Computed values

Compound; Space group; Case; Functional; Remark; Result
BiSnPd2In; No. 12; -; r2SCAN+SOC; doubtful: it includes the strain energy of another functional's geometry; formation energy -0.33 eV per atom
Ti3Zr2Si4(010) surface; No. 14; 10.2 Å thick film; DFT-HSE06; doubtful: it includes the strain energy of another functional's geometry; surface energy 2.55 J/m²
VP2O7; P1; neutral O vacancy (site 2 of 4), 40-atom cell, from the pure elements; DFT-HSE06; -; formation energy 4.15 eV
double perovskite strontium yttrium tantalate(010) surface; -; 11.7 Å thick film; HISS+SOC; -; ionization energy 7.07 eV
InZn3Pt4Sr2; No. 115; tin-for-indium substitution (Sn(In)), 1 out of 4; rMS-RPBEl; -; density of states within about 0.4 eV of the Fermi level 0.354 states/eV per atom
ZrHfC; No. 156; -; DFT (LDA); -; density of states within about 0.4 eV of the Fermi level 0.798 states/eV per atom
MnZrBa2O6; No. 225; -; WC; not the ground state; magnetic moment 0.30 μB per atom
Sn2SrCs2Se4; No. 12; neutral missing selenium atom (v(Se)) (3-fold site), supercell size: 27 atoms; DFT-PBEsol; -; "calculated widest gap near the Fermi level 0.714 eV; calculated gap between filled and empty levels 0.295 eV"
CdKFr2F6; No. 87; neutral missing fluorine atom (v(F)) (site 1 of 2), supercell size: 30 atoms; r2SCAN+SOC; doubtful: a label or description may not fit the structure that was computed; density of states within about 0.4 eV of the Fermi level 0.577 states/eV per atom
Ni2YCaAs2; No. 164; antimony-for-arsenic substitution (Sb(As)), with 25% antimony; AM05; -; density of states within about 0.4 eV of the Fermi level 0.633 states/eV per atom
triiron silicide (Fe3Si); No. 123; neutral missing iron atom (v(Fe)) (next to 4 Fe and 4 Si), 32-atom supercell, Fe-rich conditions; DFT-r2SCAN; doubtful: it includes the strain energy of another functional's geometry; formation energy 0.62 eV
Hg5S2Te3; No. 119; -; rMS-RPBEl; doubtful: it includes the strain energy of another functional's geometry; formation energy -0.13 eV per atom
AlB2P3; No. 156; -; DFT-r2SCAN; -; "calculated widest gap near the Fermi level 0.335 eV; calculated gap between filled and empty levels 0.335 eV"
Sr3NBi; No. 194; sulfur-for-nitrogen substitution (S(N)), 1 out of 6; optPBE-vdW; doubtful: it includes the strain energy of another functional's geometry; substitution energy -1.35 eV
Pt5Co; No. 189; -; MEAM (force field); -; volume 14.6 Å³ per atom
Y2C electride; R-3m; (11-20) surface, 8.9 Å film; DFT (LDA); -; density of states within about 0.2 eV of the Fermi level 0.951 states/eV per atom